Crystal	Case	Method	Remark	Result
clean (110) surface of GaSb	reaction GeH4(g) → GeH3* + H* (dissociative adsorption; GeH3 goes to the Ga atom and H to the Sb atom) at two bonded surface atoms (bare Ga and bare Sb), surface cell area 1.58 nm²	r2SCAN+rVV10	not checked against measurements	adsorption energy before reaction (negative if bound) -0.34 eV; reaction energy (from the separated reactants to the product) -0.05 eV; reaction energy (from the separated reactants to the product, at the best site found) -0.64 eV
clean InAs(110)	etch step HF(g) → F (on 1 In) + H (on 1 As) (HF splitting its H-F bond, starting over In and As), 1.57 nm² supercell	RPBE//r2SCAN+rVV10	not checked against measurements	adsorption energy before reaction (negative if bound) -0.24 eV; reaction energy (from the separated reactants to the product) -0.11 eV; energy of the same dissociation (from the separated reactants to its lowest product found, which may be bonded otherwise than in the equation) -0.27 eV
amorphous SiO$_2$ slab with an areal density of 4.1 OH per nm²	etch step (*O)Si(OH)3 + H2O(g) → *OH + Si(OH)4(g) (H2O breaking the last Si-O back bond, with a neighbouring group of the surface as the proton's relay; once the site has reacted with 1 H2O), starting geometry around one Si atom: Si-O bonds of 1.61, 1.62, 1.63 and 1.64 Å, in a cell of 1.45 nm²	ωB97M-V//r2SCAN+rVV10 with a CCSD(T) cluster correction	not checked against measurements; one patch of a glass that a learned potential made; one site of one small amorphous model; the surface is metastable, as it has a lower form	adsorption energy before reaction (negative if bound) -0.70 eV
bare Si(100), with buckled dimers (p(2×2))	reaction SiMe3(NHSiMe3) → SiMe3* + NHSiMe3* (dissociative adsorption), 1.18 nm² cell	RPBE//r2SCAN+rVV10	not checked against measurements	adsorption energy before reaction (negative if bound) 0.71 eV; reaction energy (from the separated reactants to the product) -1.01 eV
clean (110) surface of GaAs	reaction Ga(C2H5)3(g) → Ga(C2H5)2* + C2H5* (dissociative adsorption; Ga(C2H5)2 goes to the As atom and C2H5 to the Ga atom) at two bonded surface atoms (bare Ga and bare As), surface cell area 1.35 nm²	HSE06-D3(BJ)//r2SCAN+rVV10	not checked against measurements	adsorption energy before reaction (negative if bound) -1.52 eV; reaction energy (from the separated reactants to the product) -1.87 eV
m-ZrO$_2$($\bar{1}$11) fluorinated to 18.0 F per nm²	ligand transfer F* + TiCl4 → Cl* + TiFCl3, which hands Cl to a top Zr atom (originally bonded to 5 F and 3 O; already with 2 Cl in place of as many F), surface unit cell of 1.33 nm²	RPBE//r2SCAN+rVV10	not checked against measurements; other bonds change too; the starting surface has a lower form; the surface is metastable, as it has a lower form	adsorption energy before reaction (negative if bound) 0.71 eV
(110) surface of ZnF$_2$	ligand transfer F* + AlCl2(CH3) → Cl* + AlFCl(CH3), which hands Cl to a top Zn atom (originally bonded to 5 F), surface unit cell of 1.65 nm²	RPBE//r2SCAN+rVV10	not checked against measurements	adsorption energy before reaction (negative if bound) -1.00 eV; reaction energy (from the separated reactants to the separated products) -0.31 eV
amorphous InGaZnO4 with 6.9 OH per nm²	reaction O-SiMe2(NMe2)* + H2O → O-SiMe2(OH)* + HNMe2 (co-reactant's ligand exchange; following O-H* + SiMe2(NMe2)2 → O-SiMe2(NMe2)* + HNMe2; the grafted Si is bonded to one O of the surface), 1.16 nm² cell	r2SCAN+rVV10	not checked against measurements; one patch of a glass that a learned potential made	adsorption energy before reaction (negative if bound) -0.75 eV; reaction energy (from the separated reactants to the separated products) -0.41 eV; reaction energy (from the separated reactants to the separated products, at the best site found) -0.49 eV
hydroxylated α-Al$_2$O$_3$(0001), with 5.1 terminal OH and 5.1 bridging OH per nm²	reaction O-H* + Si2Cl6 → O-Si(SiCl3)Cl2* + HCl (first ligand exchange; SiCl3 = trichlorosilyl), 1.37 nm² surface cell	r2SCAN+rVV10	not checked against measurements	adsorption energy before reaction (negative if bound) -0.59 eV; reaction energy (from the separated reactants to the separated products) -0.81 eV; reaction energy (from the separated reactants to the separated products, at the best site found) -0.90 eV; reaction energy (from the separated reactants to the adsorbed products, before desorption) -1.11 eV; desorption energy of the gaseous product 0.30 eV
Ge(111):Cl	reaction GeCl2(g) + Cl* → GeCl3* (insertion in a surface bond) at a surface Ge atom, surface cell area 1.25 nm²	r2SCAN+rVV10	not checked against measurements	adsorption energy before reaction (negative if bound) -0.31 eV; reaction energy (from the separated reactants to the product) -0.30 eV
NH$_2$/NH-terminated β-Si$_3$N$_4$(10$\bar{1}$0) (4.5 NH$_2$/nm², 4.5 NH/nm²)	etch step (*N)2Si(OH)2 + H2O(g) → (*N)Si(OH)3 + *NH (H2O breaking the Si-N back bond, with a neighbouring group of the surface as the proton's relay; once the site has reacted with 1 H2O), 1.32 nm² supercell	rev-vdW-DF2//r2SCAN+rVV10	not checked against measurements	adsorption energy before reaction (negative if bound) -0.63 eV; reaction energy (from the separated reactants to the product) -0.19 eV; reaction energy (from the separated reactants to the product, at the best site found) -0.39 eV
adsorbate-free Ge(001)-(2×1)	reaction Si3H8(g) → SiH(SiH3)2* + H* (dissociative adsorption; SiH(SiH3)2 goes to the Sn atom and H to the Ge atom) at neighbouring atoms of two dimers in one row (bare Ge and bare Sn), surface cell area 2.56 nm²	rev-vdW-DF2//r2SCAN+rVV10	not checked against measurements	adsorption energy before reaction (negative if bound) -0.61 eV
H-Si(111) surface	reaction Cl(g) + H* → HCl(g) (abstraction by a radical) at a surface Si atom, 1.15 nm² surface cell	HSE06-D3(BJ)//r2SCAN+rVV10 with a CCSD(T) cluster correction	not checked against measurements; other bonds change too; the surface has already gained unpaired spins	adsorption energy before reaction (negative if bound) -1.33 eV
slab of Si$_{0.5}$Ge$_{0.5}$(100) with OH and H bonded to the Si and Ge atoms of each dimer, respectively, on alternating sides of the row	etch step (*GeH)(*Si)2Si(OH) + HCl(g) → (*GeH)(*Si)2SiCl + H2O(g) (HCl replacing OH), target Si bound before the step to O at 1.66 Å, Ge at 2.47 Å and two Si neighbours at 2.35 and 2.36 Å, 1.66 Å bond severed, in-plane cell area 1.22 nm²	HSE06-D3(BJ)//r2SCAN+rVV10	not checked against measurements; one random arrangement of the alloy	adsorption energy before reaction (negative if bound) -0.47 eV; reaction energy (from the separated reactants to the separated products) -0.33 eV; reaction energy (from the separated reactants to the adsorbed products, before desorption) -0.70 eV; desorption energy of the gaseous product 0.37 eV
amorphous-phase HfF$_4$	ligand transfer F* + TiCl4 → Cl* + TiFCl3, which hands Cl to a top Hf atom (originally bonded to 6 F), surface unit cell of 1.39 nm²	RPBE//r2SCAN+rVV10	not checked against measurements; one site of one small amorphous model	adsorption energy before reaction (negative if bound) 0.54 eV; reaction energy (from the separated reactants to the separated products) 0.08 eV; reaction energy (from the separated reactants to the adsorbed products, before desorption) 0.45 eV; desorption energy of the gaseous product -0.36 eV
clean (111) face of In$_2$O$_3$ in the bixbyite structure	etch step *InF2 + HF(g) → *InF2-F + H (on 1 O), where F is shared with In and In (HF splitting its H-F bond; once the site has reacted with 2 HF), 1.78 nm² supercell	r2SCAN+rVV10	not checked against measurements	adsorption energy before reaction (negative if bound) -1.24 eV; reaction energy (from the separated reactants to the product) -0.27 eV
hydroxylated rutile SnO2(110), with 4.7 terminal OH and 4.7 bridging OH per nm²	reaction O-H* + WF6 → O-WF5* + HF (first ligand exchange), 1.29 nm² cell	HSE06-D3(BJ)//r2SCAN+rVV10	not checked against measurements; other bonds change too; sensitive to the slab's thickness	adsorption energy before reaction (negative if bound) -0.76 eV
hydrogen-terminated 4H-SiC(0001) with one Si-H bond per top-layer Si atom	etch step (*C)3Si• + CHF3(g) → (*C)3SiF + CHF2(g) (the dangling bond taking F from CHF3), 0.98 nm² supercell	RPBE//r2SCAN+rVV10	not checked against measurements; on the hexagonally stacked one of this polytype's two terraces	adsorption energy before reaction (negative if bound) 0.07 eV; reaction energy (from the separated reactants to the separated products) -0.96 eV; reaction energy (from the separated reactants to the adsorbed products, before desorption) -0.88 eV; desorption energy of the gaseous product -0.08 eV
Re(0001) surface, no adsorbates or surface termination groups	reaction SiH4 → SiH3* + H* (dissociative adsorption), surface cell area 1.05 nm²	rev-vdW-DF2//r2SCAN+rVV10	not checked against measurements	adsorption energy before reaction (negative if bound) -2.59 eV; reaction energy (from the separated reactants to the product) -2.82 eV; reaction energy (from the separated reactants to the product, at the best site found) -2.86 eV
(0001) surface of LaF$_3$	ligand transfer F* + Al(CH3)3 → CH3* + AlF(CH3)2, which hands CH3 to a top La atom (originally bonded to 9 F; already with 2 CH3 in place of as many F), surface unit cell of 1.33 nm²	RPBE//r2SCAN+rVV10	not checked against measurements	adsorption energy before reaction (negative if bound) -0.18 eV; reaction energy (from the separated reactants to the adsorbed products, before desorption) 0.95 eV
H-covered AlN(000$\bar{1}$) surface	reaction CH3(g) + H* → CH4(g) (abstraction by a radical) at a surface N atom, 3/4 of top-layer atoms capped by H, 1.00 nm² supercell	RPBE//r2SCAN+rVV10	not checked against measurements	adsorption energy before reaction (negative if bound) 0.03 eV; reaction energy (from the separated reactants to the separated products) -0.13 eV; reaction energy (from the separated reactants to the adsorbed products, before desorption) -0.05 eV; desorption energy of the gaseous product -0.07 eV
pristine GaN(11$\bar{2}$0)	reaction B(C2H5)3(g) → B(C2H5)2* + C2H5* (dissociative adsorption; B(C2H5)2 goes to the N atom and C2H5 to the Ga atom) at two bonded surface atoms (bare Ga and bare N), 1.14 nm² surface cell	r2SCAN+rVV10	not checked against measurements	adsorption energy before reaction (negative if bound) -1.84 eV; reaction energy (from the separated reactants to the product) -2.48 eV
HfO$_2$(001) (monoclinic phase, bare surface)	etch step COF2(g) → COF (on 1 Hf and 1 O) + F (on 2 Hf), with the surface's Hf-O formed, and Hf-O parted (COF2 breaking its C-F bond), surface unit cell of 1.06 nm²	ωB97M-V//r2SCAN+rVV10	not checked against measurements; the surface is metastable, as it has a lower form	adsorption energy before reaction (negative if bound) -0.92 eV; reaction energy (from the separated reactants to the product) -3.70 eV
InN (000$\bar{1}$) surface, 2×2, In adatoms, otherwise adsorbate-free	reaction H2(g) → H* + H* (dissociative adsorption; H goes to the N rest atom and H to the In adatom) at an adatom and the nearest rest atom (bare In and bare N), surface cell area 1.30 nm²	RPBE//r2SCAN+rVV10	not checked against measurements	adsorption energy before reaction (negative if bound) 0.01 eV; reaction energy (from the separated reactants to the product) -2.33 eV
α-AlF$_3$(01$\bar{1}$2) at its sixfold-coordinated site	ligand transfer F* + SnCl4 → Cl* + SnFCl3, which hands Cl to a top Al atom (originally bonded to 6 F), surface unit cell of 1.92 nm²	RPBE//r2SCAN+rVV10	not checked against measurements	adsorption energy before reaction (negative if bound) 0.19 eV; reaction energy (from the separated reactants to the separated products) 0.72 eV; reaction energy (from the separated reactants to the adsorbed products, before desorption) 0.05 eV; desorption energy of the gaseous product 0.66 eV
hydroxylated wurtzite ZnO(0001), with 5.6 bridging OH per nm²	reaction O-H* + SnCl4 → O-SnCl3* + HCl (first ligand exchange), 1.08 nm² cell	RPBE//r2SCAN+rVV10	not checked against measurements; other bonds change too; the polar slab has an unscreened field	adsorption energy before reaction (negative if bound) -1.34 eV; reaction energy (from the separated reactants to the separated products) -0.19 eV; reaction energy (from the separated reactants to the adsorbed products, before desorption) -0.23 eV; desorption energy of the gaseous product 0.04 eV
β-phase Ga$_2$O$_3$(010) surface after hydroxylation, with areal densities of 5.8 nm⁻² for terminal OH and 5.8 nm⁻² for bridging OH	reaction O-InEt2* + H2O → O-InEt(OH)* + C2H6 (co-reactant's ligand exchange; following O-H* + InEt3 → O-InEt2* + C2H6; the grafted In is bonded to one O and two OH of the surface), surface cell area 1.37 nm²	rev-vdW-DF2//r2SCAN+rVV10	not checked against measurements	adsorption energy before reaction (negative if bound) -0.73 eV; reaction energy (from the separated reactants to the separated products) -0.94 eV; reaction energy (from the separated reactants to the separated products, at the best site found) -1.65 eV; reaction energy (from the separated reactants to the adsorbed products, before desorption) -1.20 eV; desorption energy of the gaseous product 0.26 eV
(100) surface of LiF	ligand transfer F* + SiHCl(CH3)2 → H* + SiFCl(CH3)2, which hands H to a top Li atom (originally bonded to 5 F), surface unit cell of 1.18 nm²	r2SCAN+rVV10	not checked against measurements	adsorption energy before reaction (negative if bound) -0.35 eV; reaction energy (from the separated reactants to the separated products, in the surface's lowest form found) 1.20 eV
clean AlAs(001)-c(4×4)β	reaction SiH4(g) → SiH3* + H* (dissociative adsorption) at the two atoms of one dimer (bare As and bare As), block-centre dimer, cell 1.28 nm²	RPBE//r2SCAN+rVV10	not checked against measurements	adsorption energy before reaction (negative if bound) 0.16 eV
hydroxylated anatase TiO2(001), with 4.7 terminal OH per nm²	reaction OH* + N2H4 → NHNH2* + H2O (surface group's replacement), 1.28 nm² cell	RPBE//r2SCAN+rVV10	not checked against measurements	adsorption energy before reaction (negative if bound) 0.23 eV; reaction energy (from the separated reactants to the separated products) 0.68 eV; reaction energy (from the separated reactants to the separated products, at the best site found) 0.30 eV; reaction energy (from the separated reactants to the adsorbed products, before desorption) 0.95 eV; desorption energy of the gaseous product -0.27 eV